First-principles data

Calculations on CsCuI2 (P4/nmm) with DFT-HSE06 yield a lowest q = 0 optical phonon frequency ν<sub>opt</sub> (minus sign if imaginary) of -52.08 cm-1. Calculations on TaHf4VC3 (P3m1) with PET-OMat-S (machine-learned potential) yield a lowest q = 0 optical phonon frequency ν<sub>opt</sub> (minus sign if imaginary) of 35.00 cm-1. With SevenNet-l3i5 (machine-learned potential), we obtain for In<sub>3</sub>Ir<sub>2</sub>Ti<sub>3</sub> (P-62m) a lowest q = 0 optical phonon frequency ν<sub>opt</sub> (minus sign if imaginary) of 48.75 cm-1. Calculations on CdZnAl4O8 (R3m) with DFT-r2SCAN yield a lowest q = 0 optical phonon frequency ν<sub>opt</sub> (minus sign if imaginary) of 130.4 cm-1, an isotropic average of the lattice thermal conductivity tensor at 300 K of 5.632 W m-1 K-1, a lattice thermal conductivity perpendicular to the c axis at 300 K of 5.630 W m-1 K-1, a κ<sub>ph</sub> ∥ c at 300 K of 5.638 W m-1 K-1 and an average κ<sub>L</sub> at 300 K (isotopically pure) of 5.686 W m-1 K-1. With PET-OMat-S (machine-learned potential), we obtain for AlCuMg (P-62m) a lowest q = 0 optical phonon frequency ν<sub>opt</sub> (minus sign if imaginary) of 113.0 cm-1. With PET-OMAD-S (machine-learned potential), we obtain for TlIrRuHf (F-43m) a lowest q = 0 optical phonon frequency ν<sub>opt</sub> (minus sign if imaginary) of 136.3 cm-1. With DFT (LDA), we obtain for NbRhSi (F-43m) a lowest q = 0 optical phonon frequency ν<sub>opt</sub> (minus sign if imaginary) of 257.6 cm-1. With SevenNet-0 (machine-learned potential), we obtain for Ag<sub>4</sub>CuRh (Pmmm) a lowest q = 0 optical phonon frequency ν<sub>opt</sub> (minus sign if imaginary) of 33.12 cm-1. With DFT-PBEsol, we obtain for CuSn4 (Ccce) a lowest q = 0 optical phonon frequency ν<sub>opt</sub> (minus sign if imaginary) of 35.14 cm-1. Calculations on Ir<sub>7</sub>Ti (Fm-3m) (biaxial ε<sub>∥</sub> = +2%, (001) plane) with DFT-HSE06 yield a lowest q = 0 optical phonon frequency ν<sub>opt</sub> (minus sign if imaginary) of 97.55 cm-1. With DFT-HSE06, we obtain for Bi<sub>2</sub>CsF<sub>7</sub> (Cmmm) (ε_[001] = -0.75%, uniaxial) a lowest q = 0 optical phonon frequency ν<sub>opt</sub> (minus sign if imaginary) of -47.22 cm-1. Calculations on Pb3Zn2Se2Te3 (R3m) (on the lattice of Hg3Zn2Se2Te3) with DFT-PBEsol (remark: doubtful: this method may have relaxed the cell to another structure than the given one) yield a lowest q = 0 optical phonon frequency ν<sub>opt</sub> (minus sign if imaginary) of -38.98 cm-1. Calculations on AuMnHf<sub>2</sub> (P4/mmm) (in the Hf<sub>2</sub>MoAu lattice) with PET-OMat-S (machine-learned potential) yield a lowest q = 0 optical phonon frequency ν<sub>opt</sub> (minus sign if imaginary) of 70.91 cm-1. With DFT-PBEsol, we obtain for GaB<sub>3</sub>P<sub>3</sub>Sb (Cm) a lowest q = 0 optical phonon frequency ν<sub>opt</sub> (minus sign if imaginary) of 87.44 cm-1. With GAM, we obtain for Zn<sub>2</sub>La<sub>2</sub>PSbO<sub>2</sub> (P4mm) (+3% strain along [100], no Poisson relaxation) (remark: doubtful) a lowest q = 0 optical phonon frequency ν<sub>opt</sub> (minus sign if imaginary) of 26.80 cm-1. Calculations on PbSnSeS (Pmm2) with SevenNet-l3i5 (machine-learned potential) yield a lowest q = 0 optical phonon frequency ν<sub>opt</sub> (minus sign if imaginary) of -107.9 cm-1.